Calculated properties

Q: What does PBEsol give for AgPS (Pnma) (at p = 1 GPa)?
A: The calculated E$_{g}$ is 0.00 eV.

Q: What does PBEsol give for CaIrFeGe$_{2}$ (calcium iridium iron germanide) (I$\bar{4}$m2)?
A: The ΔE$_{f}$ is -0.51 eV atom⁻¹.

Task: estimate the PBEsol result for Sc5Fe4Ga (P4/mmm).
Answer: ΔE$_{f}$ -0.19 eV atom⁻¹

Task: estimate the PBEsol result for CsCuIrCl$_{6}$ (cesium copper iridium chloride) (P312).
Answer: net magnetic moment μ 0.11 μB per atom

Task: estimate the PBEsol result for La$_{3}$RuSn intermetallic (Pm$\bar{3}$m).
Answer: lowest Γ-point phonon frequency excluding acoustic modes (imaginary reported as negative) 31.68 cm⁻¹

Q: What does r²SCAN give for ZrCu2Pb (P63/mmc) (on the lattice of ZrCu2Sn)?
A: The D(E) averaged from about 0.2 eV below to about 0.2 eV above E$_{F}$ is 0.216 states/eV per atom.

Task: estimate the GW (G0W0@r²SCAN) result for Sc$_{2}$O$_{3}$ (scandium oxide) (Pbca) (+3.6% biaxial strain parallel to (100), zero out-of-plane strain).
Answer: calculated E$_{g}$ 6.15 eV
When unstrained Sc2O3 (bixbyite, Ia-3) is measured, the band gap is 6.3 eV.

Task: estimate the HSE06 result for Ti3GaC (Pm-3m) (remark: without LO-TO splitting).
Answer: highest optical phonon frequency at Γ 727 cm⁻¹

Q: What does LDA give for ZrS (zirconium sulfide) (P4/nmm)?
A: The calculated E$_{g}$ is 0.00 eV.
Experiment gives ZrS (NaCl type, Fm-3m) a band gap of 0 eV (a metal, no gap).

Q: What does GW (G0W0@r²SCAN) give for Ga$_{5}$N$_{2}$P$_{2}$As (Imm2) (uniaxial strain ∥ [010]: +2%, transverse dimensions constant)?
A: The calculated E$_{g}$ is 1.32 eV.

Task: estimate the HSE06 result for Ag$_{2}$Sc$_{2}$Te$_{3}$Se (Pc).
Answer: ΔE$_{f}$ -0.92 eV atom⁻¹

Q: What does PBEsol give for Li$_{2}$HgGeS$_{2}$Se$_{2}$ (Fmm2) (in the Li$_{2}$HgSiS$_{2}$Se$_{2}$ lattice)?
A: The VRH shear modulus G is 14.86 GPa, the polycrystalline Young's modulus (Hill) is 40.10 GPa, the ν$_{H}$ is 0.349, the longitudinal acoustic velocity (polycrystalline average) is 3.641 km/s and the S-wave velocity of the polycrystalline material is 1.752 km/s.

Task: estimate the r²SCAN result for Sn3Si2GeN8 (Cm) (at 5 GPa).
Answer: V/N 10.8 Å³ per atom

Q: What does BEEF-vdW give for OsIn$_{3}$ intermetallic (P4$_{2}$/mnm)?
A: The V/N is 23.7 Å³ per atom.

Q: What does PBEsol give for AlBN2 (P-4m2) (+3% biaxial strain in the (110) plane, other dimensions held)?
A: The lowest Γ-point phonon frequency excluding acoustic modes (imaginary reported as negative) is 228.7 cm⁻¹, the direction-averaged optical dielectric constant is 4.932 and the polarization-averaged long-wavelength refractive index is 2.221.

Q: What does PET-MAD-S 1.6 (machine-learned potential) give for LaAgAsF (P4/nmm)?
A: The V/N is 19.2 Å³ per atom.

Task: estimate the PBEsol result for SrIrIn2 (Cmcm).
Answer: V/N 23.5 Å³ per atom

Q: What does HSE06 give for NiSe$_{2}$ (nickel selenide) (P6$_{3}$/mmc) (remark: doubtful: it includes the strain energy of another functional's geometry)?
A: The ΔE$_{f}$ is -0.13 eV atom⁻¹.
In experiments on NiSe2 (Pa-3), the formation enthalpy is -108.78 kJ/mol.

Q: What does WC give for InGa$_{5}$Al$_{2}$P$_{2}$As$_{6}$ (Fmm2) (under biaxial strain of -4.5% in the (001) plane)?
A: The calculated lowest direct band-gap energy E$_{dir}$ is 0.977 eV.

Q: What does HSE06 give for Co$_{2}$CrGaO$_{6}$ (cobalt chromium gallium oxide) (R3)?
A: The largest atomic spin magnetic moment is 2.821 μB and the median ħω of optical transitions is 4.678 eV.

Q: What does vdW-DF2 give for LaFCl2 (R3m) (+1% uniaxial strain along [1-100])?
A: The hole effective mass m$_{h}$* harmonically averaged over directions is 1.171 mₑ, the E(ε) − E(0) is 0.465 meV/atom and the tension-positive uniaxial stress is 0.654 GPa.

Q: What does PBEsol give for Rb$_{2}$Li$_{2}$ZrSe$_{4}$ (rubidium lithium zirconium selenide) (C222)?
A: The bulk modulus B is 17 GPa.

Task: estimate the BEEF-vdW result for InSbS4 (P-1) (remark: doubtful: it includes the strain energy of another functional's geometry).
Answer: ΔE$_{f}$ -0.27 eV atom⁻¹

Task: estimate the GAM result for V$_{3}$Se$_{4}$Te$_{2}$ (P3m1) (ISPIN = 1) (remark: doubtful: it includes the strain energy of another functional's geometry).
Answer: ΔE with respect to the FM-initialized state 126.0 meV per V atom

Task: estimate the HSE06 result for Co8Pt (I4/mmm).
Answer: calculated E$_{g}$ 0.00 eV

Q: What does PBEsol give for YGaCl$_{6}$ (yttrium gallium chloride) (R$\bar{3}$) (in the BiGaCl$_{6}$ lattice)?
A: The elastic stiffness constant C$_{33}$ is 57.02 GPa, the elastic stiffness constant C$_{44}$ is 27.02 GPa, the ν$_{H}$ is 0.171, the longitudinal acoustic velocity (polycrystalline average) is 3.798 km/s, the S-wave velocity of the polycrystalline material is 2.393 km/s and the Debye temperature derived from elastic moduli is 269.9 K.

Task: estimate the PET-OMat-S (machine-learned potential) result for CoNi3Cu2 (P3m1).
Answer: VRH shear modulus G 79.14 GPa, polycrystalline Young's modulus (Hill) 207.1 GPa, elastic stiffness constant C$_{11}$ 319.3 GPa, elastic stiffness constant C$_{12}$ 125.5 GPa, elastic stiffness constant C$_{13}$ 101.0 GPa and elastic stiffness constant C$_{33}$ 329.7 GPa

Task: estimate the PET-OMat-S+D3(BJ) (machine-learned potential) result for Zr$_{4}$N$_{4}$BrClI$_{2}$ (C2).
Answer: relative energy vs. Fmm2 ordering -5.219 meV/atom

Task: estimate the AM05 result for Hg4AgAl3 (P4/mmm).
Answer: V/N 18.4 Å³ per atom

Task: estimate the PBEsol result for Ni$_{4}$ZnGaN$_{2}$ (nickel zinc gallium nitride) (P$\bar{6}$m2).
Answer: V/N 10.4 Å³ per atom

Q: What does PBEsol give for Co$_{2}$Al intermetallic (P6$_{3}$/mmc) (in the Pd$_{2}$Al lattice)?
A: The net magnetic moment μ is 0.90 μB per atom.

Task: estimate the PET-OMat-S (machine-learned potential) result for PtNiCu2Al6 (P3m1) (+1% biaxial strain in the (0001) plane).
Answer: V/N 15.2 Å³ per atom